Simulation summary

Task: estimate the DFT (PBE) result for As2 F12 Li1 Na1 (R-3m) (remark: doubtful).
Answer: orientationally averaged effective hole mass (harmonic average) 4.899 m_e

Task: estimate the r2SCAN meta-GGA result for Ge1 Ta1 (F-43m).
Answer: volume per atom 24.7 Å3/atom

Q: What does revPBE give for Ag1 Cu3 Ni2 Sn2 (R3m) (remark: doubtful: it includes the strain energy of another functional's geometry)?
A: The enthalpy of formation is 0.09 eV/atom.

Task: estimate the PW91 result for Ge3 Ni2 Si1 Zr2 (Pm) (remark: doubtful: it includes the strain energy of another functional's geometry).
Answer: enthalpy of formation -0.42 eV/atom

Q: What does DFT (PBE) give for Mn1 Pd2 Sb1 (P4/mmm) (magnetic moments reversed on every other (100) plane)?
A: The density ρ is 9.583 g/cm³ and the mean nearest-neighbor separation is 2.830 Å.

Task: estimate the DFT (PBE) result for La3Pt (P63/mmc) (remark: doubtful: it includes the strain energy of another functional's geometry).
Answer: enthalpy of formation -0.30 eV/atom

Q: What does DFT (PBE) give for Cr1 Fe2 Hf1 (P4/mmm) (uniaxial [001] strain of -3.6%)?
A: The volume per atom is 13.2 Å3/atom.

Task: estimate the SevenNet-l3i5 (machine-learned potential) result for Co2 Ni1 Si2 V1 (P21/m).
Answer: enthalpy of formation -0.56 eV/atom

Task: estimate the DFT (PBEsol) result for cubic BaTiO3 (Pm-3m) (-1.2% biaxial strain parallel to (001)).
Answer: electron band mass 0.56 m_e
In the lab, BaTiO3 (P4mm) shows an electron mass of 6.5 m_e (n-type).

Q: What does HSE06 hybrid DFT give for a two-dimensional crystal of B1 C1 O1 Sc1 (in the unit cell of GaBCO) (remark: doubtful)?
A: The electron affinity χ is 4.33 eV.

Task: estimate the PBE0@PBE result for GeSiC2 (R3m) (on the lattice of SnSiC2).
Answer: calculated lowest direct bandgap 4.196 eV

Q: What does GFN1-xTB (tight binding) give for Al1 Ga1 In1 P3 (P3m1)?
A: The volume per atom is 23.1 Å3/atom.